First-principles data

a-InZnO (In:Zn = 5:1), In atom (with a share of the trapped electrons; neighbours O at 2.05, 2.06 and 2.43 Å; nearest metal In at 2.91 Å; 2.26 Å from the defect) at an O vacancy (charge 0; the missing O was bonded to 3 In; nearest metals In at 2.3 Å, In at 2.3 Å, In at 2.4 Å, In at 2.8 Å and In at 3.2 Å) / r²SCAN (remark: not checked against measurements; a learned potential made the glass; with the core hole its sign may differ) / initial-state In 1s core-level binding energy shift relative to the In average in the defect-free film 0.62 eV / ΔE_B(In 1s, initial state) with respect to the same site in the defect-free cell 0.02 eV
TiN/o-Hf0.5Zr0.5O2/TiN stack in short circuit ((001)-oriented Pca2_1 film, N-terminated (111) electrodes), 8 cation layers, ordered alloy, rock-salt TiN strained to match the film, abrupt interfaces, single domain, polarization referenced to cubic fluorite / r2SCAN+rVV10 (remark: the same calculation in HSE06 missed its lab check; an electrode reconstructed) / electron barrier Φ_e at the interface with negative bound polarization charge 2.75 eV / electron barrier Φ_e at the interface with positive bound polarization charge 4.26 eV / p-type Schottky barrier with polarisation pointing away from the interface 1.91 eV / φ_Bp at the interface where P points from the film into the electrode 0.39 eV
one additional Mo atom in an amorphous SiOₓ network with x = 1.75, lowest-energy site per supercell, averaged over supercells / r2SCAN+rVV10 on r2SCAN geometries (remark: not checked against measurements; the glass is a bond-switching model; inside a band) / (2+/3+) CTL above the VBM -1.14 eV
a-InZnO (In:Zn = 1:2), Zn atom (bonded to 4 O; 3.80 Å from the defect) (the higher in coupling of 2 such) at an O vacancy holding one H (charge +1; as H on metal; the missing O was bonded to 2 In and 2 Zn; nearest metals Zn at 1.9 Å, In at 2.0 Å, Zn at 2.3 Å, In at 2.4 Å and Zn at 3.3 Å) / r²SCAN (remark: such values missed their lab check; a learned potential made the glass) / ⁶⁷Zn quadrupole coupling constant (C_Q) 29.6 MHz / electric-field-gradient (EFG) asymmetry η 0.36
TiO2(001) (anatase, hydroxylated, terminal OH at 4.7 nm⁻²), C atom (in C11H24N3Zr; bonded to H, 2 C and Zr; one of 5 alike) of reacted ZrCp(NMe2)3 (turned into C11H24N3Zr (with H from the slab, on O)), adsorbed at an areal density of 0.78/nm² / PBEsol ΔSCF on r2SCAN+rVV10 geometries (remark: not checked against measurements; the real surface's full reconstruction is left out; other products may be lower) / C 1s core-level shift (CLS) vs. C bonded to H, 2 C and Zr in gas-phase ZrCp(NMe2)3 -0.13 eV
bare TiN(100), C atom (in C2H6N; bonded to 3 H and N; one of 2 alike) of the adsorbed product of the step Zr(NMe2)4 → Zr(NMe2)3* + NMe2*, coverage 0.86 per nm² / r2SCAN on r2SCAN+rVV10 geometries (remark: the program warned about the relaxation's electronic state; the product may have lower forms; the hole is probably overscreened in this small cell) / Bader charge on C in the core-hole state, including the charge of the hole -0.75 e / adsorbate Bader electron gain in the core-hole state (overstates charge transfer) 0.60
diffusion of the pair of substitutional Cl and a vacancy on Si sites along the (101) twin boundary in MnP-type NiSi / r²SCAN (remark: not checked against measurements) / migration energy along [010] 2.07 eV / migration energy along [-101] 1.88 eV / lowest activation energy for migration along the boundary minus that in the bulk 0.43 eV / migration barrier in the easiest direction minus the bulk's, plus the segregation energy -0.50 eV
freestanding (111)-oriented nonpolar Pbcn ZrO2 thin film with a thickness of 3 cation layers, hkl relative to a 5.0 Å × 5.6 Å × 5.2 Å cell, unpassivated / one-shot HSE06 on r2SCAN+rVV10 orbitals and geometries (remark: this method missed its lab check; the Pbcn crystal isn't quite a minimum; it may have no barrier to the lower form; only metastable; the k-mesh can miss a band edge) / ionisation potential from the bulk valence band maximum at the higher-vacuum-level face 8.42 eV / ionization energy from the bulk VBM at the surface with the lower vacuum level 7.97 eV